[r2SCAN] BaTiO2S (No. 123): hole mass (harmonic mean over directions) = 0.620 m_e
[r2SCAN] ScGaAl2N4 (No. 6), +1.5% isotropic strain within the (010) plane (remark: doubtful): hole mass (harmonic mean over directions) = 1.387 m_e
[r²SCAN+rVV10] Ge4STe3 (Pm), +4.5% biaxial strain in the (010) plane: hole mass (harmonic mean over directions) = 0.186 m_e, mean in-plane stress, positive in tension = 1.096 GPa
[r2SCAN] SnHfO4 (No. 113): hole mass (harmonic mean over directions) = 1.705 m_e, shear modulus (Hill average) = 103.5 GPa, Young's modulus (Hill average) = 268.6 GPa, elastic constant C11 = 276.0 GPa, elastic constant C12 = 190.5 GPa
[GFN1-xTB (tight binding)] AgCuBr2 (No. 156), +1% isotropic strain within the (0001) plane (remark: doubtful): hole mass (harmonic mean over directions) = 2.987 m_e
[PBE] Mg4ZnS2Te3 (No. 8), lattice parameters set to Cd4ZnS2Te3 values: hole mass (harmonic mean over directions) = 0.371 m_e
[LDA] Hf2SSe3 (P3m1), +2.4% uniaxial strain along [11-20], other dimensions held (remark: doubtful: the gap is so narrow that the bands may be inverted): hole mass (harmonic mean over directions) = 0.235 m_e
[PBE] Li3Te4TaO12 (No. 1): hole mass (harmonic mean over directions) = 2.622 m_e
[mBJ] rutile TiO2 (No. 136), pressurized to 4.5 GPa: hole mass (harmonic mean over directions) = 2.506 m_e [experiment: TiO2 (anatase, I41/amd) at ambient pressure: hole mass = 0.8 m_e (298 K)]
[PBE] cubic Ba2BiTaO6, uniaxial [111] strain of +2%: hole mass (harmonic mean over directions) = 0.380 m_e, energy relative to the unstrained cell = 1.718 meV/atom, uniaxial stress, positive in tension = 1.554 GPa
[r²SCAN+D3(BJ)] In8Te4Se3S (No. 156): hole mass (harmonic mean over directions) = 0.159 m_e
[r²SCAN+D3(BJ)] Bi2Se2ICl (Pmn21), on the lattice of Bi2S2ICl (remark: doubtful): hole mass (harmonic mean over directions) = 0.942 m_e
[revTPSS] Pb3SnZr2O9 (No. 65), pressurized to 12 GPa (remark: doubtful): hole mass (harmonic mean over directions) = 0.566 m_e
[WC] LiSbS2 (No. 156): hole mass (harmonic mean over directions) = 0.120 m_e
[PBE] YScGaN3 (No. 156): hole mass (harmonic mean over directions) = 0.628 m_e
[PBEsol] SnGePCl, sheet, +0.75% biaxial strain in its plane (remark: doubtful): hole mass (harmonic mean over directions) = 0.503 m_e
[PBEsol] CsPbI3 (No. 221): hole mass (harmonic mean over directions) = 0.113 m_e, shear modulus (Hill average) = 7.45 GPa, Young's modulus (Hill average) = 19.54 GPa, elastic constant C11 = 42.61 GPa, elastic constant C12 = 4.60 GPa
[PBEsol] Ca3AsPO8 (No. 160), uniaxial ε_[11-20] = +3%, ε_⊥ = 0 (remark: doubtful): hole mass (harmonic mean over directions) = 2.950 m_e
[PBEsol] Ga2AsP (No. 8), uniaxial [001] strain of -1%: hole mass (harmonic mean over directions) = 0.185 m_e, energy relative to the unstrained cell = 1.177 meV/atom, uniaxial stress, positive in tension = -1.637 GPa
[PBEsol] β-Si3N4, uniaxial [1-100] strain of +1.2%: hole mass (harmonic mean over directions) = 0.989 m_e, energy relative to the unstrained cell = 1.469 meV/atom, uniaxial stress, positive in tension = 3.727 GPa
[GLLB-SC] Pb2ZrTiO6 (No. 99), +1.2% isotropic strain within the (001) plane: hole mass (harmonic mean over directions) = 0.691 m_e
[PBE+D3(BJ)] HfSnSSe3 (No. 156): hole mass (harmonic mean over directions) = 0.506 m_e
[r2SCAN] Y6ScGaN8 (No. 10): hole mass (harmonic mean over directions) = 0.419 m_e
[LDA] PbFCl-type SrFCl: hole mass (harmonic mean over directions) = 1.417 m_e